DFT results

SiH3N(C(CH3)(NCH3))(CH3) adsorbed on Co/Si-terminated CoSi2(110); optB88-vdW//rev-vdW-DF2 (remark: the same calculation in rev-vdW-DF2 missed its lab check; some starts fell apart, so it may be short-lived); ΔE_ads (negative for stable adsorption) -1.09 eV; energy of formation from CH4(g), NH3(g), SiH4(g) and H2(g) 3.09 eV
atomic Cl adsorbed on Al/Ni-terminated NiAl(110) precovered with 7.5 Cl per nm², 0.94 nm² cell; RPBE//rev-vdW-DF2 (remark: the same calculation in rev-vdW-DF2 missed its lab check on clean surfaces); ΔE_ads (negative for stable adsorption) -2.95 eV; change in adsorption energy relative to the clean surface (positive = weaker binding) -0.17 eV
NO on Cl-terminated Si(111), all top-layer Si dangling bonds capped by Cl, undissociated, 0.87 molecules/nm²; RPBE-D3//r²SCAN+rVV10 (remark: not checked against measurements; the gap nearly closes, so it's sensitive to the cell and method; at best metastable, as a reacted form is lower in r2SCAN+rVV10); binding energy to the surface (negative if bound) -0.10 eV
RuCl2(CO)3(ads) on C2H5-precovered Ru(0001) with a C2H5 areal density of 3.9 × 10^14 cm⁻², 1.02 nm² of surface per periodic cell; r²SCAN+rVV10//rev-vdW-DF2 (remark: the same calculation in rev-vdW-DF2 missed its lab check on clean surfaces); ΔE_ads (negative for stable adsorption) -4.74 eV
CH4(ads) on Mo3Si(110) (Si-term., 7.4 CH3/nm² preadsorbed), 1.35 nm² of surface per periodic cell; RPBE//rev-vdW-DF2 (remark: the same calculation in rev-vdW-DF2 missed its lab check on clean surfaces; the layer has a lower arrangement that the search missed); ΔE_ads (negative for stable adsorption) 0.05 eV; change in adsorption energy relative to the clean surface (positive = weaker binding) -0.04 eV
O3 on fluorinated MgO(111) (13.1 bridging F/nm²), undissociated, 1.09 molecules/nm²; ωB97M-V//r²SCAN+rVV10 (remark: not checked against measurements); binding energy to the surface (negative if bound) -0.15 eV
AlEt3 adsorbed on hydroxylated wurtzite ZnO(0001), with 5.6 bridging OH per nm², undissociated, 0.92 molecules/nm²; ωB97M-V//r²SCAN+rVV10 (remark: not checked against measurements; the slab has an unscreened polarization field; counts from the monomer, though the vapour can be largely dimers; at best metastable, as a reacted form is lower in r2SCAN+rVV10; a bond of the surface opens); binding energy to the surface (negative if bound) -2.65 eV
atomic Cl adsorbed on Si-terminated tetragonal MoSi2(112) precovered with 4.0 PF3 per nm², 1.24 nm² cell; optB88-vdW//rev-vdW-DF2 (remark: the same calculation in rev-vdW-DF2 missed its lab check on clean surfaces; the surface itself rearranges; the layer rearranges into a lower form than its reference; an adsorbed state may be short-lived; the layer has a lower arrangement that the search missed; the search may have missed a lower arrangement of the layer); ΔE_ads (negative for stable adsorption) -3.91 eV